DFT results

r2SCAN gives an O atom (bonded to 2 In, 1 Ga and 1 Zn; 3.54 Å from the defect) at an O vacancy (charge +2; the missing O was bonded to 3 Ga; nearest metals Ga at 2.4 Å, Ga at 2.7 Å, Ga at 2.9 Å, Ga at 3.3 Å and Ga at 3.5 Å) in amorphous 1:4:1 indium-gallium-zinc oxide (remark: not checked against measurements; a learned potential made the glass; without the cell's charged background, about 0.2 eV higher per unit of positive charge; with the core hole its sign may differ) an initial-state O 1s core-level binding energy shift relative to the O average in the defect-free film of 0.32 eV and an initial-state chemical shift of the O 1s XPS binding energy from the same atom's defect-free value of 0.03 eV.
r2SCAN predicts that an O atom (bonded to 3 In and 1 Ga; 3.83 Å from the defect) at interstitial H (charge +1; as a hydroxyl; nearest metals In at 2.7 Å, In at 2.7 Å, In at 2.8 Å, In at 2.9 Å and In at 3.0 Å) in amorphous InGaO_x (In/Ga = 3/1) (remark: not checked against measurements; a learned potential made the glass; includes a lasting rearrangement of the glass; without the cell's charged background, about 0.2 eV higher per unit of positive charge; with the core hole its sign may differ) has an initial-state O 1s core-level binding energy shift relative to the O average in the defect-free film of 0.42 eV and an initial-state chemical shift of the O 1s XPS binding energy from the same atom's defect-free value of 0.00 eV.